Calculated properties

Q: What does HSE06+D3 give for Zr₂TiPtS₈ in #10?
A: The calculated band gap is 1.30 eV.